Computed values

Calculations on the (100) surface of α-MnS (Fm-3m) with r2SCAN yield a surface energy of 0.4 J/m².
Calculations on the ordered Zr1.5Ti0.5PbN (10-10) surface (P3m1, trigonal) with r2SCAN yield a surface energy of 1.3 J/m².
Calculations on the Dy4MgCo (110) surface (F-43m, cubic) (spin-restricted) with r2SCAN yield a surface energy of 1.2 J/m².
With r2SCAN, we obtain for the NiPdSi2 (011) surface (Pmc2_1, orthorhombic) (spin-restricted) a surface energy of 1.6 J/m².
With r2SCAN+D4, we obtain for a (11-2) slab of bis(pentafluorophenyl)tellurium (C12TeF10) (P2_1, monoclinic) a surface energy of 0.1 J/m².
Calculations on the (110) surface of Cs2MoI6 (Fm-3m) with r2SCAN+rVV10 yield a surface energy of 0.2 J/m².
Calculations on the Ni5In (11-21) surface (P6/mmm, hexagonal) with r2SCAN yield a surface energy of 1.8 J/m².
With r2SCAN, we obtain for the (100) surface of Ca2Sn3O8 (C2/m) a surface energy of 0.8 J/m².
Calculations on the ZnInSbSe (11-23) surface (R3m, rhombohedral) with r2SCAN+rVV10 yield a surface energy of 0.5 J/m².
With r2SCAN, we obtain for the NbAu8 (100) surface (I4/mmm, tetragonal) a surface energy of 1.0 J/m².
With r2SCAN+rVV10, we obtain for the (130) surface of Tl4SI2 (Pbam) a surface energy of 0.2 J/m².
With r2SCAN, we obtain for the (11-22) surface of ZrGe2O6 (P-31m) a surface energy of 1.5 J/m².
With r2SCAN+U, we obtain for the olivine lithium nickel phosphate (010) surface a surface energy of 0.8 J/m².
With r2SCAN, we obtain for a (30-32) slab of dimagnesium stannide (Mg2Sn) (P-62m, hexagonal) a surface energy of 0.6 J/m².
Calculations on the chalcopyrite magnesium silicon arsenide (102) surface with r2SCAN+rVV10 yield a surface energy of 0.9 J/m².
Calculations on the Tb3Rh7Si4 (20-3) surface (C2/m, monoclinic) with r2SCAN yield a surface energy of 1.8 J/m².
With r2SCAN, we obtain for the Al2CTe (101) surface (I-42d, tetragonal) a surface energy of 1.0 J/m².
With r2SCAN, we obtain for the LiCaSb (210) surface (Pnma, orthorhombic) a surface energy of 0.7 J/m².
Calculations on the Ti3GeO8 (011) surface (C222, orthorhombic) with r2SCAN+U yield a surface energy of 1.0 J/m².
As measured, SiC (hexagonal, P63mc) has a mean surface energy of 3 J/m². With r2SCAN+rVV10, we obtain for the 27R-carborundum (11-23) surface (remark: may be polar) a surface energy of 3.5 J/m².
Calculations on the BeGeN2 (210) surface (Pna2_1, orthorhombic) with r2SCAN+rVV10 (remark: may be polar) yield a surface energy of 2.6 J/m².
Calculations on the Ru4Pt3 (001) surface (I4/mmm, tetragonal) with r2SCAN yield a surface energy of 1.8 J/m².
With r2SCAN+rVV10, we obtain for the (112) surface of Sb6O13 (Imm2) (remark: may be polar) a surface energy of 1.0 J/m².
With r2SCAN, we obtain for the B2 potassium bromide (321) surface a surface energy of 0.2 J/m².